Calculated properties

- CoSc6Sb2 in P-62m, (0001) face, top layer Sc3Sb2, then Sc3Co: r²SCAN electron work function 3.73 eV
- Sc8C3N in R-3m, (01-15) face, top layer 2 Sc, then 2 C: r²SCAN electron work function 3.37 eV
- Sc5SiS5 in C2/m, (010) face, top layer Sc5SiS5, then Sc5SiS5: r²SCAN electron work function 3.80 eV
- Cu3O2(AsF6) in C2/m, (110) surface, ending in O over 2 Cu: r2SCAN+rVV10 electron work function 5.87 eV
- C14 Os2Y in P63/mmc, (10-11) face, top layer half a plane of Os, then YOs: r²SCAN electron work function 3.27 eV
- Ru5Nb3B2 in P4/mbm, (110) face, top layer B, then NbRu2: r²SCAN electron work function 4.33 eV
- Y5Ge6 in Cmmm, (010) face, top layer Y, then Ge: r²SCAN electron work function 2.52 eV
- ordered Sr0.5Ca0.5PdSn2 in Amm2, (100) face, top layer Sn, then CaPd: r²SCAN electron work function 4.26 eV
- calcium digermanide in P63mc, (10-11) face, top layer Ca, then Ge: r²SCAN electron work function 3.40 eV
- Fe3Hf2Sc in P4/mmm, (100) face, top layer ScHf2, then 3 Fe: r²SCAN electron work function 3.92 eV
- Zn5ScCa4 in P4/mmm, (001) face, top layer Ca, then Zn, Ca, Zn, Ca and Zn: r²SCAN electron work function 3.10 eV
- Au6ScY in Pmm2, (001) face, top layer 2 Au, then YAu: r²SCAN electron work function 4.24 eV
- thulium nickel borocarbide in I4/mmm, (101) face, top layer Ni, then B: r²SCAN electron work function 4.82 eV
- Sc4S in R-3m, (10-11) face, top layer Sc, then Sc and S: r²SCAN electron work function 2.98 eV
- Zr8N7 in C2/m, (100) face, top layer 3 N, then 4 Zr: r²SCAN electron work function 5.19 eV
- RhNdSi2 in Cmcm, (001) face, top layer RhNdSi2, then RhNdSi2: r²SCAN electron work function 3.93 eV
- Y6C2PSe3 in C2/m, (100) face, top layer Y, then PSe: r²SCAN electron work function 3.01 eV
- GaV3N in Cmcm, (010) face, top layer Ga, then 2 V: r²SCAN electron work function 4.59 eV
- Mo2As3 in C2/m, (20-1) face, top layer half a plane of As, then As and Mo: r²SCAN electron work function 5.15 eV
- FeSnRuO6 in P42nm, (110) surface, ending in O (out of 3 O) over 2 O (out of 3 O) and Fe2Sn2Ru2O6: r²SCAN electron work function 6.41 eV
- LuAgPb in P-62m, (10-10) surface, ending in half a plane of Ag over Pb: r²SCAN electron work function 4.18 eV
- PdNiFe2 in P4/mmm, (100) face, top layer FePd, then FeNi: r²SCAN electron work function 4.53 eV
- InPd2Th2 in P4/mbm, (110) face, top layer Th, then 2 In: r²SCAN electron work function 3.41 eV
- In3Rh2Ti3 in P-62m, (0001) face, top layer half a plane of Ti, then Rh2In3: r²SCAN electron work function 3.37 eV